When the orthorhombic O5Ta2(010) surface (space group Cmmm, orthorhombic) (6.5 Å film) is calculated with PBEsol, the valence band maximum below the vacuum level is 5.65 eV.
When the orthorhombic Ag2BaSe4Sn(010) surface (space group I222, orthorhombic) (11.1 Å film) is calculated with PBEsol, the valence band maximum below the vacuum level is 5.11 eV.
We ran optB88-vdW on the orthorhombic PdSSe(010) surface (space group Pca21, orthorhombic) (11.4 Å film) and found that its valence band maximum below the vacuum level is 4.57 eV.
We ran PBEsol+D3 on the orthorhombic CLi(010) surface (space group Immm, orthorhombic) (21.7 Å film) and found that its valence band maximum below the vacuum level is 6.13 eV.
When the (11-20) surface of MgZnO2 (space group P3m1) (4.9 Å film) is calculated with r2SCAN, the valence band maximum below the vacuum level is 5.83 eV.
When the beta-Ga2O3(100) surface (space group C2/m, monoclinic) (17.9 Å film) is calculated with PW91, the valence band maximum below the vacuum level is 7.10 eV.
When a platinum dopant on a hafnium site (Pt_Hf) in a sheet of HfSe2 (1 in 12) is calculated with PBEsol, the valence band maximum below the vacuum level is 5.41 eV.
When a (100) film of HfTiO4 (about 12 Å thick (on the ordered crystal's own axes)) is calculated with HSEsol, the valence band maximum below the vacuum level is 8.35 eV.